formula & space group & case & functional & remark & result \\
\hline
bare (0001) surface of β-Si3N4 in a reconstructed form & - & one impact of a neutral 25 eV Br atom, incident along the normal, aimed at a point 0.1 Å from the highest Si atom, on a line that passes 0.10 Å from Si 0.6 Å below the top and 1.66 Å from N at the top, slab at 0 K & PBEsol on r2SCAN geometries & not checked against measurements; one trajectory, not a mean; too near zero to tell its sign & net energy change after the Br impact: relaxed slab with the Br plus whatever left it at rest, minus pristine slab plus free Br -0.21 eV \\
4H-SiC(000-1), with one H on each top C atom, after replacing 3.1 H per nm² by I & - & 0.98 nm² cell & r2SCAN+rVV10 & from a provisional projection; on the hexagonally stacked one of this polytype's two terraces & average ICOHP of the I-C bonds for added I coordinated to 1 C -4.83 eV; ICOBI bond index of the I–C bonds, averaged over added I with C coordination number 1 0.91 \\
zinc-blende gallium monophosphide & - & sulfur on the phosphorus site complexed with sulfur on the phosphorus site (S(P)–S(P)), charge +1, spin 1/2, about C2v symmetry, nucleus: S with 4 Ga at 2.38 to 2.53 Å, part of the defect, 2.53 Å from the atom with the most spin, mean of 2 alike & HSE06 & this charge is never the stable one; the isotropic part lacks core polarization & A_iso(³³S) 120 MHz; dipolar part T of the ³³S hyperfine tensor (A∥ = A_iso + 2T) 6.26 MHz \\
ScAl7N8 & Cm & Li on Sc's site, an ordered alloy & HSE06 & the host's gap may be too narrow & (0/−) thermodynamic transition level above the valence band edge 1.31 eV; (0/−) thermodynamic transition level below the conduction band edge 4.04 eV; (−/2−) thermodynamic transition level above the valence band edge 1.99 eV; (−/2−) thermodynamic transition level below the conduction band edge 3.36 eV \\
(0001) facet of LaF3 & - & ligand transfer F* + SiBr(CH3)3 → Br* + SiF(CH3)3, which hands Br to a top La atom (originally bonded to 9 F), 1.33 nm² cell & RPBE//r2SCAN+rVV10 & not checked against measurements; includes a rearrangement after desorption & product desorption energy -1.32 eV \\
amorphous In-Ga-Zn oxide (In:Ga:Zn = 1:3:6) & - & O atom (bonded to 1 In, 2 Ga and 1 Zn at 1.84 to 2.40 Å), defect-free, quenched sample 8 & HSE06 on r2SCAN geometries & such values missed their lab check; a learned potential made the glass; the sign means little, as η is near 1 & ¹⁷O QCC (C_Q) -4.22 MHz \\
the gas-phase protolysis Hf(N(CH3)2)3Cp + CH3OH → Hf(N(CH3)2)3(CH3O) + CpH & - & - & transition-state theory with Eckart tunneling on PBE0-D3(BJ)//ωB97X-D3(BJ) & the same calculation in ωB97M-V missed its lab check on rates; part of the path wasn't followed, so the barrier may be higher & log10 k at 100 °C (high-pressure limit, k in cm³ molecule⁻¹ s⁻¹) -21.0; log10 k at 200 °C (high-pressure limit, k in cm³ molecule⁻¹ s⁻¹) -19.7; log10 k at 300 °C (high-pressure limit, k in cm³ molecule⁻¹ s⁻¹) -18.9; log10 k at 400 °C (high-pressure limit, k in cm³ molecule⁻¹ s⁻¹) -18.2 \\
the gas-phase ligand exchange Al(C2H5)(CH3)2 + Zn(C2H5)2 → Al(C2H5)2(CH3) + Zn(C2H5)(CH3) & - & - & CCSD(T)//ωB97X-D3(BJ) & not checked against measurements & ΔH of reaction at 298 K -0.7 kJ/mol \\